- lanthanum scandium oxide LaScO3 (space group P3m1): DFT (PBE) static dielectric constant ε0 26; vs observed: LaScO3 (Pnma): static permittivity = 30 (298 K)
- wurtzite AlN (space group P63mc), -1.6% uniaxial strain along [11-20]: DFT (PBEsol) static dielectric constant ε0 9; vs observed: unstrained AlN (hexagonal, P63mc): static permittivity = 8.9 (at 1 MHz)
- magnesium zinc oxide Mg2ZnO3 (space group P-3m1), (0001)-plane biaxial strain: +2%, cell clamped out of plane: DFT (PBEsol) static dielectric constant ε0 10
- gallium nitride GaN, biaxially strained by +1% in the (0001) plane: DFT (PBEsol) static dielectric constant ε0 11; vs observed: unstrained GaN (2H, P63mc): static permittivity = 8.9
- rock salt NaBr (space group Fm-3m): DFT (PBE) static dielectric constant ε0 7; vs observed: static permittivity = 5.99 (bulk)
- ordered AlP0.75As0.25 (space group P-4m2), biaxially strained by +0.75% in the (001) plane: DFT (PBE) static dielectric constant ε0 11
- GeSiO4 (space group Cmmm), +0.75% uniaxial strain along [100]: DFT (PBEsol) static dielectric constant ε0 12
- lanthanum scandium aluminum oxide La2ScAlO6 (space group R-3): DFT (PBEsol) static dielectric constant ε0 34